DFT results

crystal & functional & remark & DOS within ~0.2 eV of E_F [states/eV per atom] \\
\hline
L12 TiPt3 & PBEsol & doubtful & 0.373 \\